Computed values

WPtSe4 (Pmn21) by LAK (remark: doubtful: it includes the strain energy of another functional's geometry) => formation energy -0.2 eV/atom
ordered Ge0.4375Si0.5625 (P3m1) by DFT (r2SCAN) => formation energy 0.0 eV/atom
intermetallic Ni4AgCuBi2 (Pm) by DFT-PBEsol => formation energy 0.2 eV/atom
intermetallic NbW5IrPt (Pmm2) by vdW-DF-cx => formation energy -0.1 eV/atom
W2MoC2Si (Amm2) by PET-MAD-S 1.6 (machine-learned potential) => formation energy -0.1 eV/atom
Zr2W3N5 (R-3m) by DFT-PBE => formation energy -0.6 eV/atom
BaCo2O3 (barium cobalt oxide) (Cmmm) by PBE+U => formation energy -1.7 eV/atom
Ta2O5 (tantalum(V) oxide) (Pbam) by DFT-PBEsol => formation energy -2.8 eV/atom; vs expt.: Ta2O5 (phase not stated): formation enthalpy -488.8 kcal/mol (298 K, combustion calorimetry)